First-principles data

Crystal & Space group & Case & Theory & Result \\
\hline
TiAu4 & I4/m & Ti 2p core level, reference: titanium, in space group 194 & DFT-r2SCAN & Fermi-referenced EB 453.80 eV; core-level binding energy shift 0.00 eV; initial-state contribution to the binding energy shift 1.24 eV; final-state contribution to the CLS -1.24 eV \\
Ru2Zn3Sn2 & Pnma & Sn 3d core level, reference: white tin, in space group 141 & DFT-r2SCAN & Fermi-referenced EB 484.90 eV; core-level binding energy shift 0.00 eV; initial-state contribution to the binding energy shift -0.24 eV; final-state contribution to the CLS 0.24 eV \\
NiPd3Si4 & P21/m & Ni 2p core level, reference: NiAl, in space group 221 & DFT-r2SCAN & Fermi-referenced EB 853.35 eV; core-level binding energy shift 0.55 eV; initial-state contribution to the binding energy shift 0.60 eV; final-state contribution to the CLS -0.06 eV \\
NiPdSi2 & P2_1/m & Pd 3d5/2 level & DFT-HSE06 & Fermi-referenced EB 335.51 eV \\
rocksalt ScAs & - & As 3d level, reference: arsenic, in space group 166 & DFT-r2SCAN & Fermi-referenced EB 39.94 eV; core-level binding energy shift -1.76 eV; initial-state contribution to the binding energy shift -2.07 eV; final-state contribution to the CLS 0.31 eV \\
Zr3Ge & P4_2/n & Zr 3d level, reference: zirconium, in space group 194 & DFT-r2SCAN & Fermi-referenced EB 178.61 eV; core-level binding energy shift -0.19 eV; initial-state contribution to the binding energy shift -0.20 eV; final-state contribution to the CLS 0.01 eV \\
rocksalt TiN & - & N 1s level & DFT-HSE06 & Fermi-referenced EB 397.01 eV \\
stannite Cu2CdSnSe4 & - & Sn 3d level, reference: white tin, in space group 141 & DFT-r2SCAN & Fermi-referenced EB 486.33 eV; core-level binding energy shift 1.43 eV; initial-state contribution to the binding energy shift 0.80 eV; final-state contribution to the CLS 0.63 eV \\
CoInSn & Fddd & Sn 3d level, reference: white tin, in space group 141 & DFT-r2SCAN & Fermi-referenced EB 485.06 eV; core-level binding energy shift 0.16 eV; initial-state contribution to the binding energy shift 0.02 eV; final-state contribution to the CLS 0.14 eV \\
KSbO3-type Bi3Ru3O11 & - & Bi 4f level, reference: bismuth, in space group 166 & DFT-r2SCAN & Fermi-referenced EB 158.12 eV; core-level binding energy shift 1.12 eV; initial-state contribution to the binding energy shift 0.38 eV; final-state contribution to the CLS 0.74 eV \\
VIr3 & Pm-3m & Ir 4f core level, reference: iridium, in space group 225 & DFT-r2SCAN & Fermi-referenced EB 60.55 eV; core-level binding energy shift -0.25 eV; initial-state contribution to the binding energy shift -0.33 eV; final-state contribution to the CLS 0.09 eV \\
AlB2 & P6/mmm & Al 2p level, reference: aluminium, in space group 225 & DFT-r2SCAN & Fermi-referenced EB 74.14 eV; core-level binding energy shift 1.44 eV; initial-state contribution to the binding energy shift 1.33 eV; final-state contribution to the CLS 0.11 eV \\
SrNi9P5 & P6_3/mmc & Ni 2p level, reference: NiAl, in space group 221 & DFT-r2SCAN & Fermi-referenced EB 852.84 eV; core-level binding energy shift 0.04 eV; initial-state contribution to the binding energy shift 0.17 eV; final-state contribution to the CLS -0.13 eV \\
Ca2Tl8Pb & P4/mmm & Tl 4f level, reference: thallium, in space group 194 & DFT-r2SCAN & Fermi-referenced EB 117.63 eV; core-level binding energy shift -0.17 eV; initial-state contribution to the binding energy shift -0.03 eV; final-state contribution to the CLS -0.14 eV \\
BaNiGe & Pnma & Ba 3d level, reference: barium, in space group 229 & DFT-r2SCAN & Fermi-referenced EB 779.90 eV; core-level binding energy shift -0.60 eV; initial-state contribution to the binding energy shift -0.97 eV; final-state contribution to the CLS 0.37 eV \\
MoRu7 & P-6m2 & Ru 3d level, reference: ruthenium, in space group 194 & DFT-r2SCAN & Fermi-referenced EB 279.81 eV; core-level binding energy shift -0.19 eV; initial-state contribution to the binding energy shift -0.23 eV; final-state contribution to the CLS 0.04 eV \\
Mo2RuB2 & Pnnm & Mo 3d core level, reference: molybdenum, in space group 229 & DFT-r2SCAN & Fermi-referenced EB 227.98 eV; core-level binding energy shift 0.08 eV; initial-state contribution to the binding energy shift 0.23 eV; final-state contribution to the CLS -0.15 eV \\
Nb2AlC MAX phase & P6_3/mmc & C 1s level, reference: graphite, in space group 194 & DFT-r2SCAN & Fermi-referenced EB 282.87 eV; core-level binding energy shift -1.53 eV; initial-state contribution to the binding energy shift -0.35 eV; final-state contribution to the CLS -1.17 eV \\
Rh4Zn2GaGe & P4/mmm & Rh 3d level, reference: rhodium, in space group 225 & DFT-r2SCAN & Fermi-referenced EB 307.13 eV; core-level binding energy shift -0.07 eV; initial-state contribution to the binding energy shift -0.43 eV; final-state contribution to the CLS 0.36 eV \\
LaPt & Cmcm & Pt 4f7/2 level & DFT-HSE06 & Fermi-referenced EB 70.46 eV \\
inverse perovskite Sc3InN & - & N 1s level & DFT-HSE06 & Fermi-referenced EB 396.58 eV \\
V-phase Sc2AlSi2 & - & Si 2p3/2 level & DFT-HSE06 & Fermi-referenced EB 99.04 eV \\
A15 Mo3Si & - & Si 2p3/2 level & DFT-HSE06 & Fermi-referenced EB 99.66 eV \\
tetragonal MoO2 & - & O 1s level, reference: IrO2, in space group 136 & DFT-r2SCAN & Fermi-referenced EB 529.84 eV; core-level binding energy shift -0.16 eV; initial-state contribution to the binding energy shift -0.49 eV; final-state contribution to the CLS 0.33 eV \\